DFT results

Task: estimate the r2SCAN meta-GGA result for Mg substituting for Li in LiInP2O7 (P21) (1 in 6) (remark: doubtful: the cell isn't fully relaxed).
Answer: ΔE<sub>sub</sub> 1.4 eV

Q: What does TM give for ordered CdS<sub>0.8</sub>Se<sub>0.2</sub> (R-3m, rhombohedral)?
A: The calculated E<sub>g</sub>^dir is 0.580 eV.

Task: estimate the r2SCAN+SOC result for a neutral Sc vacancy in LaScGa2 (P4/mmm) (32-atom cell).
Answer: electronic DOS in a window of about ±0.4 eV centered on the Fermi energy 0.637 states/eV per atom

Q: What does DFT (PBEsol) give for selenium substituting for sulfur (6-fold site) in Ta<sub>3</sub>S<sub>4</sub> (P6<sub>3</sub>/m, hexagonal) (sublattice concentration 1/16)?
A: The electronic DOS in a window of about ±0.4 eV centered on the Fermi energy is 0.362 states/eV per atom.

Q: What does DFT (PBEsol) give for tin substituting for aluminum in YScPt<sub>4</sub>Al<sub>2</sub> (P-6m2, hexagonal) (sublattice concentration 1/8)?
A: The ΔE<sub>sub</sub> is 0.8 eV.

Task: estimate the BEEF-vdW result for the (010) surface of BaN3Cl (P21/m) (6.7 Å film).
Answer: conduction band minimum below the vacuum level 2.0 eV

Q: What does BEEF-vdW give for NaGeP(11-20) (P6<sub>3</sub>mc, hexagonal) (slab thickness = 10.9 Å)?
A: The conduction band minimum below the vacuum level is 3.4 eV.

Q: What does r2SCAN meta-GGA give for the (110) surface of Mn5FeCo4 (P4/mmm) (7.9 Å film)?
A: The work function φ is 4.3 eV.

Task: estimate the optB86b-vdW result for YScAs (P4/nmm, tetragonal).
Answer: electronic DOS in a window of about ±0.2 eV centered on the Fermi energy 0.795 states/eV per atom

Task: estimate the HSE06 hybrid DFT result for InGa3As3Sb (P3m1).
Answer: calculated HOMO-LUMO gap 0.170 eV

Q: What does r2SCAN meta-GGA give for DyAgSi (P-62m, hexagonal)?
A: The electronic DOS in a window of about ±0.2 eV centered on the Fermi energy is 0.966 states/eV per atom, the spin polarization P close to the Fermi level is -80.30 % and the maximum local spin moment is 4.737 μ_B.

Q: What does r2SCAN meta-GGA give for Y<sub>2</sub>SnC(11-20) (P6<sub>3</sub>/mmc, hexagonal) (slab thickness = 9.0 Å)?
A: The work function φ is 3.0 eV.

Task: estimate the PET-OMat-S (machine-learned potential) result for IrRhNi2Al4 (P4/mmm).
Answer: bulk modulus B<sub>0</sub> 181 GPa

Q: What does r2SCAN meta-GGA give for the neutral bismuth self-interstitial in Y<sub>4</sub>BiAs<sub>2</sub>Se (P2/m, monoclinic) (periodic cell with 32 atoms)?
A: The electronic DOS in a window of about ±0.4 eV centered on the Fermi energy is 0.252 states/eV per atom.

Task: estimate the r2SCAN meta-GGA result for Hf<sub>3</sub>TaC<sub>2</sub>N<sub>2</sub> (Cmmm, orthorhombic).
Answer: a-axis length 6.430 Å, lattice parameter b 9.031 Å and c-axis length 3.213 Å

Q: What does mBEEF give for InGa<sub>2</sub>BAs<sub>4</sub>(010) (Cm, monoclinic) (slab thickness = 3.9 Å)?
A: The conduction band minimum below the vacuum level is 4.0 eV.